Computed values

| Compound | Symmetry | Method | Remark | Energy of mixing from MnFe2Si and MnRh2Si in the Fm-3m structure [meV/atom] |
|---|---|---|---|---|
| RhFeMnSi | F-43m | PBEsol | doubtful: the cell and its end members may not have kept one structure | 43.47 |